Crystal; System; Functional; Remark; Ga 1s XPS binding energy shift (initial-state approximation) referenced to the mean of all Ga sites in the defect-free film [eV]; ΔE_B(Ga 1s, initial state) with respect to the same site in the defect-free cell [eV]
amorphous form of InGaZnO₄; "Ga atom (bonded to 4 O; 3.08 Å from the defect) at interstitial H (charge -1; as a hydroxyl; nearest metals Zn at 2.2 Å, Ga at 2.4 Å, Ga at 2.6 Å, In at 2.7 Å and Ga at 3.1 Å)"; DFT (r2SCAN); "not checked against measurements; a learned potential made the glass; the structure isn't a minimum in HSE06; metals trap two of the electrons, and in HSE06 such forms are almost never as stable as charge +1; includes a lasting rearrangement of the glass; without the cell's charged background, about 0.2 eV higher per unit of positive charge; with the core hole its sign may differ"; 0.26; 0.67
amorphous Ga2O3; "Ga atom (bonded to 5 O; to 4 O without the defect; 2.37 Å from the defect) at interstitial H (charge -1; as a hydroxyl; nearest metals Ga at 2.4 Å, Ga at 2.4 Å, Ga at 2.5 Å, Ga at 2.8 Å and Ga at 3.2 Å)"; DFT (r2SCAN); "not checked against measurements; a learned potential made the glass; metals trap two of the electrons, and in HSE06 such forms are almost never as stable as charge +1; includes a lasting rearrangement of the glass; without the cell's charged background, about 0.2 eV higher per unit of positive charge; with the core hole its sign may differ"; -0.03; 0.03